Computed values

formula & space group & case & method & remark & result \\
\hline
CuTi$_{2}$ & Fd$\bar{3}$m, cubic & - & DFT-PBEsol & - & density of electronic states g(E) within roughly 0.4 eV on either side of the Fermi level 1.344 states/eV per atom; spin polarisation near the Fermi level 1.94 %; maximum local spin moment 0.192 μ_B \\
Ir4Ru5Ni & P4/mmm & - & SevenNet-0 (machine-learned potential) & - & ΔH$_{f}$ -0.02 eV atom⁻¹ \\
Fe$_{5}$Mn$_{2}$Pt & Imm2, orthorhombic & - & DFT-PBEsol & not the ground state & density of electronic states g(E) within roughly 0.2 eV on either side of the Fermi level 1.199 states/eV per atom; spin polarisation near the Fermi level 3.90 %; maximum local spin moment 1.521 μ_B \\
Li$_{3}$O$_{4}$V & I4/mmm, tetragonal & - & DFT-PBEsol & - & mass density 3.512 g/cm^3; mean nearest-neighbor separation 1.902 Å; lattice constant a 3.934 Å; c lattice constant 8.294 Å; mean bond length between the V site and its 6 nearest neighbours 1.904 Å \\
AsHf$_{6}$P$_{3}$Sc$_{2}$ & Amm2, orthorhombic & - & DFT-PBEsol & - & density of electronic states g(E) within roughly 0.4 eV on either side of the Fermi level 0.615 states/eV per atom \\
Ca2PdCuP2 & P-6m2 & +2% biaxial strain in the (0001) plane, other dimensions held & DFT (LDA) & - & density of electronic states g(E) within roughly 0.2 eV on either side of the Fermi level 0.312 states/eV per atom; energy relative to the unstrained structure 13.16 meV/atom; mean in-plane stress (negative in compression) 5.449 GPa \\
As$_{2}$NiPdY$_{2}$ & Pmc2$_{1}$, orthorhombic & - & DFT-r2SCAN & - & volume per atom 19.1 Å³/atom \\
Pb2CdBeS4 & P3m1 & - & DFT-PBEsol & - & volume per atom 25.3 Å³/atom \\